gaseous Si(NEt2)(OMe)3, name: (diethylamino)trimethoxysilane
functional: G0W0@ωB97X-D3(BJ)//ωB97X-D3(BJ)
electron binding energy of occupied level 19, numbered downward from the highest with degenerate levels taken together: 16.6 eV
electron binding energy of occupied level 20, numbered downward from the highest with degenerate levels taken together: 16.7 eV
electron binding energy of occupied level 21, numbered downward from the highest with degenerate levels taken together: 17.8 eV
electron binding energy of occupied level 22, numbered downward from the highest with degenerate levels taken together: 19.3 eV

InGaZnO4 (amorphous, surface OH: 6.9 nm⁻²), band of the O-H stretch of OH bonded to Ga (one mode per cell) at the reacting site before the step O-H* + AlMe3 → O-AlMe2* + CH4, cell area 1.2 nm²
functional: r2SCAN+rVV10
remark: not checked against measurements; one small patch, and a learned potential made the glass
IIR per cell (E ⊥ surface): 8.4 km/mol

hydroxylated α-Al2O3(0001) with 15.3 bridging OH per nm², recoil ejection of H from the surface, outward normal impulse on an outermost hydrogen atom bound to 1 surface oxygen atom, 1.37 nm² simulation cell at 0 K
functional: r2SCAN+rVV10 on r2SCAN geometries
remark: not checked against measurements
neutral H removal energy at frozen geometry: 5.04 eV

amorphous indium gallium oxide with an atomic In:Ga ratio of 1:2, Ga atom (bonded to 5 O; 3.64 Å from the defect) at interstitial H (charge -1; as H on metal; nearest metals Ga at 1.6 Å, In at 2.5 Å, Ga at 2.7 Å, Ga at 2.8 Å and In at 3.5 Å)
functional: r2SCAN meta-GGA
remark: not checked against measurements; a learned potential made the glass; usually not the lowest form at this charge; includes a lasting rearrangement of the glass; without the cell's charged background, about 0.2 eV higher per unit of positive charge; with the core hole its sign may differ
Ga 1s BE shift (initial state only) vs. mean Ga BE of the defect-free film: -0.13 eV
Ga 1s binding energy shift in the initial-state approximation, relative to the same atom without the defect: 0.03 eV

gaseous CClBrI, name: bromochloroiodomethyl radical
functional: binary-encounter-Bethe (BEB) theory on G0W0 levels//ωB97X-D3(BJ)
remark: not checked against measurements
energy of the electron-impact ionisation cross-section maximum: 62 eV

amorphous mixed oxide of indium, gallium and zinc in the atomic proportions 2:3:1, O atom (bonded to 1 In and 2 Ga; 3.01 Å from the defect) at an O vacancy (charge +2; the missing O was bonded to 1 In, 2 Ga and 1 Zn; nearest metals Zn at 2.2 Å, Ga at 2.3 Å, Ga at 2.3 Å, In at 2.5 Å and Ga at 3.3 Å)
functional: LAK on r2SCAN geometries
remark: such values missed their lab check; a learned potential made the glass; includes a lasting rearrangement of the glass
nuclear quadrupole coupling constant C_Q of ¹⁷O: 5.40 MHz

Co on a Si site at the Σ5 (310)[001] symmetric tilt grain boundary of CaF2-type NiSi2, A = 0.92 nm² per solute
functional: r2SCAN meta-GGA
remark: not checked against measurements; a lower, rearranged form isn't counted; the fracture surfaces are metastable; the cut leaves faces that lie above the crystal's plain ones
solute-induced change in the work of separation per solute atom in the Rice-Wang model, lowest-energy site on either fracture surface (negative = embrittling): 0.30 eV
ΔW_sep (solute at its lowest-energy fracture-surface site): 0.05 J/m²
ΔE_seg,surf vs substitutional site in bulk NiSi2, most stable site on either fracture surface, negative if bound: 0.28 eV

bromine-assisted abstraction HCOOH* + Br* → HCOO* + HBr* on Mo(321) precovered with 6.3 Br per nm², surface cell area 1.11 nm²
functional: r2SCAN+rVV10//rev-vdW-DF2
remark: the same calculation in rev-vdW-DF2 missed its lab check on clean surfaces' barriers; the layer rearranges into a higher form than its reference, and a lower one may exist; it binds differently on the clean surface
transition-state destabilisation relative to the clean surface, both energies referenced to the gas (positive = less stable): 1.49 eV

W(110) with 7.1 nm⁻² of Cl added to the clean surface, one impact of a neutral 25 eV Ar atom, 0° incidence, line of flight 1.48 Å from Cl located 1.9 Å above the top and 0.57 Å from W located at the top, surface temperature 0 K, depths relative to the host's highest atom, below positive
functional: r2SCAN molecular dynamics
remark: one trajectory, not a mean
projectile depth d(t = 44 fs): -1.55 Å
projectile depth d(t = 70.7 fs): -1.81 Å
projectile depth d(t = 95.7 fs): -3.03 Å
projectile depth d(t = 119.5 fs): -4.25 Å
projectile depth d(t = 143.2 fs): -5.47 Å

the gas-phase dissociative electron attachment e⁻ + ScCl2(OSiMe3) → ScCl2 + OSiMe3⁻
functional: PBE0-D3(BJ)//ωB97X-D3(BJ)
remark: not checked against measurements
thermochemical threshold at 0 K: 3.02 eV

4H-silicon carbide in P63mc, Cl-Ga pair (Cl_C–Ga_Si), 4H polytype, charge +1, Cs symmetry, atom: the defect's Cl, with 3 Si and 1 Ga as neighbours
functional: r2SCAN meta-GGA
highest local vibrational mode (LVM) frequency with only this atom allowed to move: 310 1/cm
ν̃_E (intermediate-stiffness axis, all other atoms fixed): 302 1/cm
Einstein wavenumber along the softest principal axis (all other atoms fixed): 266 1/cm

grain boundary diffusion of Ge along the Σ5 (210)[001] symmetric tilt grain boundary in fcc Rh
functional: r2SCAN meta-GGA
remark: this method missed its lab check; may depend on the cell's width
barrier to germanium migration by an interstitial or interstitialcy mechanism along [1-20]: 1.73 eV